Computed values

AlNi (Pm-3m, no. 221), [1-10]-oriented step edge on the (110) face, single-height step on vicinal (4 4 -1) with 11.4 Å wide terraces, no reconstruction, PBEsol lowest-energy edge at midpoint chemical potentials, minimum coordination number 7 at Al, 0.5 extra Al atoms per repeat unit with respect to the bulk and terraces by LDA on rescaled PBEsol geometries (remark: the same calculation in r2SCAN+rVV10 missed its lab check) -> step formation energy per period (chemical potentials midway between the pure elements' limits) 441 meV, step formation energy per length (chemical potentials midway between the pure elements' limits) 110.0 meV/Å, step formation energy per period (Ni-rich, at pure Ni's chemical potential) 796 meV, step formation energy per period (Al-rich, at pure Al's chemical potential) 86 meV
Cu (Fm-3m, no. 225), [001]-oriented step edge on the (110) face, vicinal model: unreconstructed (210), single-height steps, terrace width = 3.8 Å by PBEsol (remark: the same calculation in r2SCAN+rVV10 missed its lab check) -> step formation energy per period 165 meV, step formation energy per length 46.3 meV/Å
W (Im-3m), step along [1-11] on the (110) surface, unreconstructed, one layer high, from the vicinal (4 3 -1) surface with terraces 9.0 Å wide by RPBE on rescaled PBEsol geometries (remark: the same calculation in r2SCAN+rVV10 missed its lab check) -> step formation energy per period 481 meV, step formation energy per length 173.7 meV/Å
Rh (Fm-3m, no. 225), {100}-microfaceted close-packed step (A step) on the (111) surface, vicinal model: unreconstructed (223), single-height steps, terrace width = 10.8 Å by RPBE on rescaled PBEsol geometries (remark: the same calculation in r2SCAN+rVV10 missed its lab check) -> step formation energy per period 443 meV, step formation energy per length 162.7 meV/Å
AlRu (Pm-3m, no. 221), [1-10]-oriented step edge on the (110) face, single-height step on vicinal (2 2 -1) with 6.0 Å wide terraces, no reconstruction, PBEsol lowest-energy edge at midpoint chemical potentials, minimum coordination number 7 at Al, 0.5 extra Al atoms per repeat unit with respect to the bulk and terraces by LDA on rescaled PBEsol geometries (remark: the same calculation in r2SCAN+rVV10 missed its lab check) -> step formation energy per period (chemical potentials midway between the pure elements' limits) 150 meV, step formation energy per length (chemical potentials midway between the pure elements' limits) 35.8 meV/Å, step formation energy per period (Ru-rich, at pure Ru's chemical potential) 464 meV, step formation energy per period (Al-rich, at pure Al's chemical potential) -164 meV
TiN (Fm-3m, no. 225), [011]-oriented step edge on the (100) face, 1 ML step without reconstruction, from vicinal (7 -1 1) (w_terrace = 10.4 Å), 2nd most stable step-edge termination at mid-range μ in PBEsol, CN_min = 3 (Ti), ΔN_N = −0.5 per period referenced to bulk and terraces by PBEsol (remark: the same calculation in r2SCAN+rVV10 missed its lab check) -> step formation energy per period (chemical potentials midway between the pure elements' limits) 1372 meV, step formation energy per length (chemical potentials midway between the pure elements' limits) 460.6 meV/Å, step formation energy per period (Ti-rich, at pure Ti's chemical potential) 400 meV, step formation energy per period (N-rich, at pure N's chemical potential) 2343 meV
Nb (Im-3m, no. 229), [1-11]-oriented step edge on the (110) face, vicinal model: unreconstructed (6 5 -1), single-height steps, terrace width = 14.8 Å by r²SCAN+rVV10 on rescaled PBEsol geometries (remark: this method missed its lab check) -> step formation energy per period 448 meV, step formation energy per length 156.1 meV/Å
Ir (Fm-3m, no. 225), [011]-oriented step edge on the (100) face, vicinal model: unreconstructed (3 -1 1), single-height steps, terrace width = 4.1 Å by PBEsol (remark: the same calculation in r2SCAN+rVV10 missed its lab check) -> step formation energy per period 256 meV, step formation energy per length 94.6 meV/Å
Al (Fm-3m, no. 225), [010]-oriented step edge on the (100) face, vicinal model: unreconstructed (301), single-height steps, terrace width = 6.0 Å by LDA on rescaled PBEsol geometries (remark: the same calculation in r2SCAN+rVV10 missed its lab check) -> step formation energy per period 236 meV, step formation energy per length 59.1 meV/Å
Ru (P63/mmc), open step along [1-100] on the (0001) surface, unreconstructed, one layer high, from the vicinal (11-26) surface with terraces 4.0 Å wide, mean of two alternating steps by PBEsol (remark: the same calculation in r2SCAN+rVV10 missed its lab check) -> step formation energy per period 1265 meV, step formation energy per length 271.9 meV/Å
MoSi2, [3-31]-oriented step edge on the (110) face, C11b structure, unreconstructed, one layer high, from the vicinal (5 4 -3) surface with terraces 10.2 Å wide by r²SCAN+rVV10 on rescaled PBEsol geometries (remark: this method missed its lab check) -> step formation energy per period 1112 meV, step formation energy per length 142.0 meV/Å
CoSi2, A step (close-packed, with a square microfacet) on the (111) surface, fluorite structure, unreconstructed, terrace ending in a whole Si-Co-Si layer, one layer high, from the vicinal (223) surface with terraces 15.2 Å wide, third lowest-energy edge termination in PBEsol at midway chemical potentials, whose least coordinated atom is Co with 4 neighbours, with 1 fewer Si atom per period than the crystal and its terraces would have by r²SCAN+rVV10 on rescaled PBEsol geometries (remark: this method missed its lab check) -> step formation energy per period (chemical potentials midway between the pure elements' limits) 1566 meV, step formation energy per length (chemical potentials midway between the pure elements' limits) 417.4 meV/Å, step formation energy per period (Co-rich, at pure Co's chemical potential) 1242 meV, step formation energy per period (Si-rich, at pure Si's chemical potential) 1891 meV
WSi2, [1-10]-oriented step edge on the (110) face, C11b structure, unreconstructed, one layer high, from the vicinal (3 3 -2) surface with terraces 11.7 Å wide, third lowest-energy edge termination in PBEsol at midway chemical potentials, whose least coordinated atom is W with 5 neighbours, with 1 fewer Si atom per period than the crystal and its terraces would have by PBEsol (remark: the same calculation in r2SCAN+rVV10 missed its lab check; the unreconstructed terrace may be unstable against steps) -> step formation energy per period (chemical potentials midway between the pure elements' limits) 1856 meV, step formation energy per length (chemical potentials midway between the pure elements' limits) 409.5 meV/Å, step formation energy per period (W-rich, at pure W's chemical potential) 1520 meV, step formation energy per period (Si-rich, at pure Si's chemical potential) 2191 meV
NiSi2, {100}-microfaceted close-packed step (A step) on the (111) surface, C1 (fluorite), unreconstructed, vicinal plane: (335), terrace: 12.1 Å wide with a complete Si-Ni-Si top layer, step: one layer high and stoichiometric, edge: most stable in PBEsol at the centre of the chemical potential window, lowest coordination number: 5 (silicon) by r²SCAN+rVV10 on rescaled PBEsol geometries (remark: this method missed its lab check) -> step formation energy per period 728 meV, step formation energy per length 191.6 meV/Å
Pb (Fm-3m), B step (close-packed, with a triangular microfacet) on the (111) surface, unreconstructed, one layer high, from the vicinal (332) surface with terraces 16.1 Å wide by PBEsol (remark: the same calculation in r2SCAN+rVV10 missed its lab check; not converged with the slab's thickness or the k-mesh) -> step formation energy per period 102 meV, step formation energy per length 29.3 meV/Å
Ti (P63/mmc, no. 194), A-B-A-B sequence of close-packed steps on the (0001)-oriented surface, unreconstructed monatomic steps, vicinal (01-16) surface, terrace width 7.5 Å, averaged over the two alternating steps by r²SCAN+rVV10 on rescaled PBEsol geometries (remark: this method missed its lab check; run without spin, though a magnetic state lies lower) -> step formation energy per period 241 meV, step formation energy per length 82.4 meV/Å